{"formula": "CdTeAt", "sg": "C2/m", "xc": "r²SCAN shifted to the HSE06 gap with spin–orbit coupling", "nb(589 nm)": 2.71, "RI at 589 nm (30° from the c axis)": 2.86, "n(589 nm) at 37° from the a axis": 4.60}
{"formula": "Ca2SnSe3", "sg": "Immm", "xc": "r²SCAN+rVV10 shifted to the HSE06 gap", "refractive index along the a axis at 589 nm": 3.00, "nb(589 nm)": 3.58, "refractive index n in the crystallographic c direction at λ = 589 nm": 3.02}
{"formula": "CsRbAu2O2 (cesium rubidium gold oxide)", "sg": "Amm2, #38", "xc": "r²SCAN+rVV10 shifted to the HSE06 gap", "refractive index along the a axis at 589 nm": 2.48, "nb(589 nm)": 1.84, "refractive index n in the crystallographic c direction at λ = 589 nm": 1.94}
{"formula": "SrZr(PO4)2", "sg": "C2/m, #12", "xc": "r²SCAN shifted to the HSE06 gap", "nb(589 nm)": 1.67, "n(589 nm) at 40° from the a axis": 1.69, "RI at 589 nm (42° from the c axis)": 1.72}
{"formula": "Hg2TcCl8 (mercury technetium chloride)", "sg": "C2/m, #12", "xc": "r²SCAN+rVV10 shifted to the HSE06 gap", "n(589 nm) at 11° from the a axis": 2.14, "nb(589 nm)": 2.22, "RI at 589 nm (10° from the c axis)": 2.28}
{"formula": "Na2TaNbN4 (sodium tantalum niobium nitride)", "sg": "P2/m, #10", "xc": "r²SCAN shifted to the HSE06 gap", "refractive index along c* at a wavelength of 589 nm": 2.55, "nb(589 nm)": 3.59, "refractive index along the a axis at 589 nm": 3.60}
{"formula": "NaMgAuTe2 (sodium magnesium gold telluride)", "sg": "P2/c, #13", "xc": "r²SCAN+rVV10 shifted to the HSE06 gap", "principal refractive index at 589 nm (axis nearly normal to the ab plane)": 2.72, "nb(589 nm)": 3.01, "n(589 nm) at 4° from the a axis": 3.10}
{"formula": "C12H33F12N6NaO12Si2", "sg": "P-1, #2", "xc": "r²SCAN+rVV10 shifted to the HSE06 gap", "n(589 nm) at 42° from the a axis": 1.49, "RI at 589 nm (36° from the c axis)": 1.55, "refractive index at 589 nm in a direction 37° from the b axis": 1.56}
{"formula": "Hg2IBr3", "sg": "Pmm2", "xc": "r²SCAN+rVV10 shifted to the HSE06 gap", "refractive index along the a axis at 589 nm": 2.36, "nb(589 nm)": 2.53, "refractive index n in the crystallographic c direction at λ = 589 nm": 2.40}
{"formula": "KCoFe2Cl8", "sg": "P1", "xc": "r²SCAN+U+rVV10 shifted to the HSE06 gap", "refractive index at 589 nm in a direction 47° from the b axis": 1.90, "n(589 nm) at 43° from the a axis": 1.91, "RI at 589 nm (40° from the c axis)": 1.92}
{"formula": "CoFeF4 (cobalt iron fluoride)", "sg": "Pnc2, #30", "xc": "r²SCAN+U shifted to the HSE06 gap", "refractive index along the a axis at 589 nm": 1.57, "nb(589 nm)": 1.54, "refractive index n in the crystallographic c direction at λ = 589 nm": 1.57}
{"formula": "α-lithium aluminate", "sg": "R-3m, #166", "measured": "LiAlO2 (phase not stated): refractive index 1.606 (at 589 nm, along c); LiAlO2 (γ, P41212): refractive index 1.6197 (single crystal, at 633 nm, in the basal plane)", "xc": "r²SCAN shifted to the HSE06 gap", "refractive index at 589 nm (E ⊥ c)": 1.69, "refractive index n in the crystallographic c direction at λ = 589 nm": 1.67}
{"formula": "PtTiF6", "sg": "C2/m", "xc": "r²SCAN+rVV10 shifted to the HSE06 gap", "n(589 nm) at 47° from the a axis": 1.75, "nb(589 nm)": 1.90, "RI at 589 nm (27° from the c axis)": 1.91}
{"formula": "Na2CaSbH", "sg": "P4/mmm", "xc": "r²SCAN shifted to the HSE06 gap", "refractive index at 589 nm (E ⊥ c)": 3.73, "refractive index n in the crystallographic c direction at λ = 589 nm": 2.74}
{"formula": "Pb2Cd(BO3)2", "sg": "C2/m, #12", "xc": "r²SCAN shifted to the HSE06 gap with spin–orbit coupling", "RI at 589 nm (14° from the c axis)": 2.12, "nb(589 nm)": 2.22, "n(589 nm) at 15° from the a axis": 2.32}
{"formula": "SiAs (silicon arsenide)", "sg": "R-3m, #166", "xc": "r²SCAN+rVV10 shifted to the HSE06 gap", "refractive index at 589 nm (E ⊥ c)": 3.66, "refractive index n in the crystallographic c direction at λ = 589 nm": 3.48}